DFT results

formula	symmetry	system	functional	average DOS within approximately ±0.2 eV of the Fermi level [states/eV per atom]
SrSc2HfGe2(100) surface	I4mm	8.5 Å film	DFT-LDA	1.136
CoNiSnSi(110) surface	P4mm	9.1 Å film	DFT (PBEsol)	0.693